Task: estimate the r2SCAN result for H interstitial in amorphous In-Zn-O (In:Zn = 1:2) (Δμ = 0 relative to ½H2, E_F = CBM, sample 3 with 156 atoms) (remark: a learned potential made the glass; the activation energy is too high, to judge by measurements).
Answer: lowest formation energy plus long-range migration barrier (charge +1) -0.06 eV

Q: What does DD-PBE0 give for V_O in a-In-Ga-Zn-O (In:Ga:Zn = 1:3:2) (Δμ = 0 relative to ½O2, E_F = CBM, sample 5 with 168 atoms) (remark: a learned potential made the glass; not checked against measurements)?
A: The lowest formation energy plus long-range migration barrier (charge +2) is 5.51 eV.